r2SCAN+rVV10 gives C6H5ClN2O2 (P-1) an electron effective mass along a direction 16° from [11̄0] of 3.2 mₑ, an electron effective mass along a direction 11° from [011̄] of 10 mₑ and an electron effective mass along a direction 5° from [111] of 25 mₑ.